DFT results

Compound, Space group, System, Theory, Remark, Result
amorphous In-Ga-Zn oxide (In:Ga:Zn = 1:3:2), -, "In atom (neighbours O at 2.08, 2.08, 2.14, 2.31 and 2.31 Å; nearest metal Zn at 3.17 Å; 4.2 Å from the defect) at an O vacancy (charge +1; the missing O was bonded to 2 In and 2 Zn; nearest metals In at 1.9 Å, In at 2.3 Å, Zn at 2.3 Å, Zn at 2.4 Å and Zn at 3.4 Å)", DFT-r2SCAN, a learned potential made the glass; this form is never the stable one in HSE06, s-orbital spin population in the atom's PAW sphere 0.014 electrons; p contribution to the atom's net spin in its projector augmented-wave (PAW) sphere 0.005 electrons; d-orbital spin population in the atom's PAW sphere 0.000 electrons
zinc-blende GaAs, F-43m, "B_i defect, [defect] = 1×10²⁰ cm⁻³, q = +1, ignoring scattering from mobile carriers", PBEsol (partly with r2SCAN force constants) + T-matrix and Boltzmann transport, "the same calculation in r2SCAN missed its lab check on dopants that give free carriers; the defect's scattering is probably a little low; from a small supercell, whose images affect the defect strongly", κph at 300 K for a 20 nm phonon-boundary scattering length 4.43 W m⁻¹ K⁻¹; κph at 300 K for a 100 nm phonon-boundary scattering length 7.66 W m⁻¹ K⁻¹; κph at 300 K for a 1000 nm phonon-boundary scattering length 12.5 W m⁻¹ K⁻¹
fcc Cu(111) / D022 Al3V(112) junction, -, "from bottom to top, interface supercell of 19:4 surface cells, strain no more than 2%, close-packed rows 23° off those of the crystal before", DFT-r2SCAN, an idealized interface, interlayer spacing between the lower Cu and the upper Al3V 2.19 Å; shortest Cu–Al bond across the interface of lower Cu and upper Al3V 2.38 Å; shortest Cu–V bond across the interface of lower Cu and upper Al3V 2.42 Å
wurtzite AlN, P6_3mc, "C_N defect, defects of charge -1 at 1×10²⁰ cm⁻³, 300 K, single-mode relaxation time approximation, no scattering by free electrons or holes", PBEsol (partly with r2SCAN force constants) + T-matrix and Boltzmann transport, the same calculation in r2SCAN missed its lab check on dopants that give free carriers; the defect's scattering is probably a little low; the change in the bonds probably reaches beyond the atoms calculated, frequency below which phonons carry 50% of the heat 4.7 THz; MFP below which phonons contribute 50% of the lattice thermal conductivity 270 nm
amorphous InGaZnO4, -, "O atom (bonded to 1 In, 1 Ga and 2 Zn; 2.60 Å from the defect) at interstitial H (charge -1; as H on metal; nearest metals Ga at 1.6 Å, In at 2.5 Å, In at 2.8 Å, In at 3.1 Å and Ga at 3.2 Å)", DFT-r2SCAN, "such values missed their lab check; a learned potential made the glass; usually not the lowest form at this charge; the sign means little, as η is near 1", ¹⁷O quadrupolar coupling constant C_Q -1.94 MHz; electric field gradient asymmetry parameter 0.96
amorphous Al2O3 with 7.2 OH groups/nm², -, "surface O atom (bonded to 3 Al; 3.0 Å below the adsorbate-free surface's top heavy atom) beside intact adsorbed Si(nPr)Cl3, coverage = 0.90/nm2", r2SCAN on r2SCAN+rVV10 geometries, "one small patch, and a learned potential made the glass; the surface is metastable, as it has a lower form; at best metastable, as a reacted form is lower; a bond of the surface opens", net Bader charge of the oxygen atom in the ground state -1.65 e; atoms-in-molecules (AIM) charge on O with the core vacancy present and its charge counted -0.93 e
the gas-phase dissociation La(SH)3⁻ → La(SH)2 + SH⁻, -, -, ωB97M-V//ωB97X-D3(BJ), not checked against measurements, dissociation energy D_0 3.10 eV
Si-for-C substitution in the near-interface region of the SiO2/4H-SiC(1-100) stack, -, "z = 0.2 Å into a-SiO2 (z = 0 at interface 1), bonding neighbors: 1 O, 3 Si", DFT-HSE06, one site in one model, "total spin magnetization in charge state -2 0.00 Bohr magnetons; d_min of the Si atom (bond to O, q = -2) 1.747 Å; IAO partial charge on Si (charge state -2) 0.06 e"
MoOBr3* → MoOBr2* + Br* on Mo(110), -, -, optB88-vdW//rev-vdW-DF2, this method puts whole depositions too far uphill, ΔE_rxn (species adsorbed separately) -0.08 eV
regular Si atom (as a self-trapping site) near the interface of monoclinic HfO2(001) on amorphous SiO2, -, "distance to interface 1 = 0.6 Å, in a-SiO2, O coordination number 4", DFT-r2SCAN, one site in one model; includes a wider rearrangement of the stack; the carrier is trapped on other atoms nearby; the same calculation in HSE06 missed its lab check, U_eff = E(q+1) + E(q−1) − 2E(q) at q = -1 -0.91 eV
Fd-3m germanium host with thallium impurities at 3.12% occupancy of the Ge site (1.4×10²¹ cm⁻³), -, "periodic arrangement of neutral dopant atoms, undoped bulk r2SCAN cell dimensions, without spin-orbit coupling, E_CBM evaluated at L", LAK on r2SCAN geometries, not checked against measurements, hole–dopant scattering potential (rms matrix element × cell volume) for states 0.78 Å⁻¹ apart and 0.40 eV from the band edge 160 eV Å³
tetragonal P42/nmc HfO2 with Ca substituting 3.12% of the cation sites and charge-compensating vacancies on 1.56% of the O sites, -, "in-plane lattice fixed to the polar phase's (001) plane at -2% biaxial strain, most stable orientation of this phase, one Hf31CaO63 special quasirandom structure", r2SCAN+rVV10, -, average Z*_Born(Ca) 2.55 e; average Z*_Born(Hf) 5.27 e; average Z*_Born(O) -2.63 e
aqueous reaction H3PO4 + Ga(OH)2(OGaF(OH)(H2O))(H2O) → P(O)(OH)2(OGaF(OH)(H2O)) + Ga(OH)3(H2O), -, "1 mol dm⁻³ in pure water, undissociated forms, no explicit solvent", DLPNO-CCSD(T)/CBS//B3LYP-D4 plus ωB97M-V/SMD solvation, checked against only a few measurements, ΔG at 25 °C -0.5 kJ/mol
two-atom system of uncharged Ir and Pt in free space, -, for the lowest-energy unrestricted determinant found, scalar-relativistic Hartree-Fock, unlike r2SCAN's, net number of unpaired electrons at 0.7 Å 3; net number of unpaired electrons at 1.2 Å 3; net number of unpaired electrons at 1.3 Å 3; net number of unpaired electrons at 1.4 Å 3; net number of unpaired electrons at 1.5 Å 3; net number of unpaired electrons at 2 Å 5
interstitial Be in amorphous Si3N4, -, "net charge +1, Fermi energy at midgap, cell average over ground-state sites", HSE06 on r2SCAN geometries, not checked against measurements; a learned potential made the glass; the guest binds to a flaw of the glass in some cells; charge or spin leaves the guest in some cells, solution energy relative to an isolated Be atom -4.13 eV
second transition state in the aqueous cleavage of the Si-N bond of Si(OH)3-NH2 (a cluster model of silicon nitride) by OH⁻ with N(CH3)4⁺, -, "3 further explicit waters, etchant at 1 mol/L, its parts already together, associative path; at this point: H transfer", B3LYP-D4/C-PCM, -, distance between the central Si and the leaving N 1.865 Å; imaginary frequency (absolute value) 862 1/cm